First-principles data

Within DFT (PBEsol), an uncharged 180° domain wall in a CuInP2S6-type monolayer of CuInP2S6 (at +4% biaxial strain, started between two rows of mobile ions, two walls per 4 cells) (remark: not checked against measurements; the wall may be at a saddle, and functionals differ widely) is found to have a domain-wall energy per unit length (negative when stripes are favoured) of -21.62 meV/Å, a wall width (from the steepest gradient between rows) of 5.4 Å and a maximum polar displacement within a domain as a fraction of the single-domain value of 1.03.
A substitutional Li impurity at the In site (Li_In) in bixbyite In2O3 (Ia-3) (substituting at Wyckoff site 24d with 6 O around it at a mean 2.19 Å, best-case growth environment for doping, Li and In chemical potentials -2.62 and -2.98 eV versus their elemental reservoirs) was studied in r²SCAN with HSE06 band edges + a polaron self-interaction correction (remark: not checked against measurements), where its defect formation energy at the valence band maximum (q = -1) equals 4.93 eV.
Within r²SCAN on HSE06 geometries, the H-N pair (H_i–N_C) in diamond (C) (charge +1, spin 1/2, about C3v symmetry, nucleus: H with 1 N at 1.07 Å and 1 C at 1.20 Å, part of the defect, 1.2 Å from the atom with the most spin) is found to have an isotropic ¹H HFCC a_iso of -16.1 MHz, an axial component b of the ¹H hyperfine tensor (with A∥ = a + 2b) of 72.3 MHz and an atomic spin population (Voronoi partitioning) of 0.126 electrons.
Within ωB97M-V/SMD//B3LYP-D4, the aqueous cleavage of the Si-N bond of Si(NH2)-NH at a corner of the cage Si4(NH)6, whose other corners bear H (a cluster model of silicon nitride) by water (associative mechanism, in pure water, 3 extra water molecules treated explicitly) (remark: this method missed its lab check; ωB97M-V's Si-N barriers are far below those from measured etch rates) is found to have a Δ‡G at 25 °C (greatest increase from the reactants or any preceding local minimum) of 78.0 kJ mol⁻¹ and a base-10 logarithm of the per-bond Eyring rate (s⁻¹) in neat water at 25 °C of -0.9.
Ru in an interstitial position (Ru_i) in rhombohedral AlF3 was studied in G0W0@r²SCAN + r²SCAN relaxation energies (remark: a lower state may be missing; less sure for a partly filled d or f shell; an unsure finite-size correction; the host's gap may be too narrow; the guest may have taken a host atom's site; not converged with the cell's size; not checked against measurements), where its triple donor level (3+/2+) above Ev equals 5.42 eV.
Within r²SCAN+rVV10, an originally pristine β-phase Si3N4(10-10) surface that has adsorbed 6.8 HF per square nanometer (1.32 nm² supercell) (remark: a rebuilt layer, which a real surface needn't reach) is found to have a vacuum level offset between the modified and unmodified surfaces (modified minus unmodified), referenced to the bulk-like region of the slab of -0.64 eV.
Within transition-state theory on optB88-vdW//r²SCAN+rVV10, the reaction SiMe3(NHSiMe3) → hmds* + H* (by N-H scission; SiMe3(NHSiMe3) = hexamethyldisilazane) on bare Ru(0001) (1.01 nm² cell, gas at 10 Pa) (remark: r2SCAN+rVV10 missed its lab check on sticking probabilities; with estimated vibrations) is found to have a log10 of the first-order rate constant for reaction of the adsorbed species, in s⁻¹, at 250 °C of -0.2.
An O atom (of a hydroxyl; neighbours In at 2.07 Å (which has 5 O), In at 2.16 Å (6 O); H at 0.999 Å; 1.0 Å from the defect) at interstitial H (charge +1; as a hydroxyl; nearest metals In at 2.7 Å, In at 2.8 Å, In at 2.9 Å, In at 3.0 Å and In at 3.1 Å) in amorphous multicomponent oxide with In, Ga and Zn cations in a mole ratio of 4:1:1 was studied in r2SCAN meta-GGA (remark: such values missed their lab check; a learned potential made the glass; includes a lasting rearrangement of the glass), where its ¹⁷O quadrupolar coupling constant C_Q equals -4.92 MHz and its electric field gradient asymmetry parameter equals 0.72.